Computed values

Crystal & Symmetry & Case & Theory & Remark & Result \\
\hline
Si$_{4}$CGe$_{3}$ & No. 38 & at 12 GPa & SCAN & - & DOS within ~0.2 eV of E$_{F}$ 0.060 states/eV per atom \\
LaZrNi4Ga2 & P-6m2 & - & DFT (PBEsol) & - & DOS within ~0.2 eV of E$_{F}$ 0.744 states/eV per atom; modulus of rigidity (Hill average) 38.55 GPa; Young's modulus (Voigt–Reuss–Hill average) 104.3 GPa; second-order elastic constant C$_{11}$ 200.8 GPa; second-order elastic constant C$_{12}$ 113.5 GPa; second-order elastic constant C$_{13}$ 78.48 GPa \\
Zr$_{3}$MoAu$_{2}$ & No. 123 & cell parameters taken from Zr$_{3}$MoRh$_{2}$ & TPSS & - & DOS within ~0.2 eV of E$_{F}$ 0.896 states/eV per atom \\
BaCu2Al & P63/mmc & - & WC & - & DOS within ~0.2 eV of E$_{F}$ 0.557 states/eV per atom \\
ZrPtGe$_{2}$ & No. 129 & cell parameters taken from ZrCoGe$_{2}$ & DFT (r2SCAN) & - & DOS within ~0.2 eV of E$_{F}$ 0.387 states/eV per atom \\
WRh3 & P63/mmc & - & rSCAN & - & DOS within ~0.2 eV of E$_{F}$ 0.750 states/eV per atom \\
WMoRh$_{2}$ & No. 65 & - & DFT (PBEsol) & - & DOS within ~0.2 eV of E$_{F}$ 0.545 states/eV per atom; modulus of rigidity (Hill average) 168.0 GPa; Young's modulus (Voigt–Reuss–Hill average) 427.0 GPa; orientationally averaged unscreened plasma frequency 7.216 eV; directionally averaged resistivity–mean free path product 7.416 10⁻¹⁶ Ω m²; polycrystalline Poisson's ratio ν (Hill average) 0.270 \\
Hf2TiRh3 & P4/mmm & - & DFT (PBEsol) & - & DOS within ~0.2 eV of E$_{F}$ 0.971 states/eV per atom; ab-plane unscreened plasma frequency 5.297 eV; ρλ figure of merit for basal-plane transport 7.535 10⁻¹⁶ Ω m² \\
Sc6O & P-31m & at 1.5 GPa & optB88-vdW & - & DOS within ~0.2 eV of E$_{F}$ 1.472 states/eV per atom \\
Hf$_{2}$V$_{2}$C$_{3}$N & No. 47 & - & MS-PBEl & - & DOS within ~0.2 eV of E$_{F}$ 0.368 states/eV per atom \\
Ir$_{2}$Si & No. 225 & - & DFT (PBEsol) & - & DOS within ~0.2 eV of E$_{F}$ 0.820 states/eV per atom; average v$_{F}$ 6.614 10⁵ m/s; modulus of rigidity (Hill average) 74.40 GPa; Young's modulus (Voigt–Reuss–Hill average) 204.8 GPa; second-order elastic constant C$_{11}$ 474.3 GPa; second-order elastic constant C$_{12}$ 177.4 GPa \\
Mo3Al & Cmcm & - & DFT (LDA) & - & DOS within ~0.2 eV of E$_{F}$ 0.892 states/eV per atom \\
hexagonal diamond Sn & No. 194 & - & PBEsol+D3 & - & DOS within ~0.2 eV of E$_{F}$ 0.046 states/eV per atom \\
LiAgAsCl$_{6}$ & No. 5 & - & DFT (LDA) & doubtful: the average over energy may be far from the value at the Fermi level itself, and can even change the other way & DOS within ~0.2 eV of E$_{F}$ 0.435 states/eV per atom \\
ZrZnBi & No. 139 & - & optB88-vdW & - & DOS within ~0.2 eV of E$_{F}$ 0.520 states/eV per atom \\
KAg$_{2}$Cu$_{3}$P$_{2}$ & No. 166 & - & WC & - & DOS within ~0.2 eV of E$_{F}$ 0.100 states/eV per atom \\
gray As & No. 166 & uniaxial ε_[11$\bar{2}$0] = -3%, ε$_{⊥}$ = 0 & r²SCAN+rVV10 & - & DOS within ~0.2 eV of E$_{F}$ 0.102 states/eV per atom; strain energy 9.793 meV per atom; uniaxial stress (tension positive) -4.769 GPa \\
Ti$_{6}$InGa & No. 187 & - & DFT (r2SCAN) & - & DOS within ~0.2 eV of E$_{F}$ 0.812 states/eV per atom \\
Nb$_{4}$GeSiN$_{2}$ & No. 187 & - & hybrid DFT (HSE06) & - & DOS within ~0.2 eV of E$_{F}$ 0.393 states/eV per atom \\
La$_{2}$SrIn & No. 123 & - & r²SCAN+SOC & doubtful & DOS within ~0.2 eV of E$_{F}$ 1.391 states/eV per atom \\
CrFe4Pd & F-43m & - & MS1 & - & DOS within ~0.2 eV of E$_{F}$ 0.862 states/eV per atom; DOS spin polarization near E$_{F}$ -44.06 %; maximum local spin moment 2.688 μB \\
CoB & No. 187 & - & DFT (PBEsol) & - & DOS within ~0.2 eV of E$_{F}$ 0.409 states/eV per atom; average v$_{F}$ 2.279 10⁵ m/s \\
Sr$_{2}$AgSi & No. 38 & - & vdW-DF3-opt1 & - & DOS within ~0.2 eV of E$_{F}$ 0.611 states/eV per atom; average v$_{F}$ 3.284 10⁵ m/s \\
Hf$_{2}$TaAl & No. 123 & - & DFT (r2SCAN) & - & DOS within ~0.2 eV of E$_{F}$ 0.962 states/eV per atom; average v$_{F}$ 2.975 10⁵ m/s; orientationally averaged unscreened plasma frequency 3.950 eV; ab-plane unscreened plasma frequency 3.592 eV; free-carrier plasma energy in the c direction 4.583 eV; directionally averaged resistivity–mean free path product 12.63 10⁻¹⁶ Ω m² \\
SrRhGa & No. 129 & - & DFT (PBEsol) & - & DOS within ~0.2 eV of E$_{F}$ 0.310 states/eV per atom; modulus of rigidity (Hill average) 28.51 GPa; Young's modulus (Voigt–Reuss–Hill average) 69.47 GPa; second-order elastic constant C$_{11}$ 107.6 GPa; second-order elastic constant C$_{12}$ 36.83 GPa; second-order elastic constant C$_{13}$ 22.09 GPa \\
WMoN$_{2}$ & No. 38 & - & mTASK & - & DOS within ~0.2 eV of E$_{F}$ 0.491 states/eV per atom \\
Ti$_{4}$NiCu & No. 123 & - & DFT (PBEsol) & - & DOS within ~0.2 eV of E$_{F}$ 0.628 states/eV per atom; modulus of rigidity (Hill average) 60.53 GPa; Young's modulus (Voigt–Reuss–Hill average) 159.4 GPa; second-order elastic constant C$_{11}$ 232.0 GPa; second-order elastic constant C$_{12}$ 82.76 GPa; second-order elastic constant C$_{13}$ 125.6 GPa \\
Ba2SrRuO6 & R-3 & - & DFT (r2SCAN) & not the ground state & DOS within ~0.2 eV of E$_{F}$ 0.540 states/eV per atom; DOS spin polarization near E$_{F}$ 100 %; second-order elastic constant C$_{11}$ 116.8 GPa; second-order elastic constant C$_{12}$ 133.3 GPa; second-order elastic constant C$_{13}$ 87.14 GPa; second-order elastic constant C$_{33}$ 152.6 GPa \\
D03 Ta$_{3}$W & - & - & DFT (LDA) & - & DOS within ~0.2 eV of E$_{F}$ 0.986 states/eV per atom; average v$_{F}$ 6.613 10⁵ m/s \\
La$_{3}$AlS & No. 221 & cell parameters taken from La$_{3}$ScS & hybrid DFT (HSE06) & - & DOS within ~0.2 eV of E$_{F}$ 0.456 states/eV per atom \\
TaWSiC$_{3}$ & No. 156 & - & optB88-vdW & - & DOS within ~0.2 eV of E$_{F}$ 0.397 states/eV per atom \\
La4Hg3Ga & R-3m & - & hybrid DFT (HSE06) & - & DOS within ~0.2 eV of E$_{F}$ 1.092 states/eV per atom \\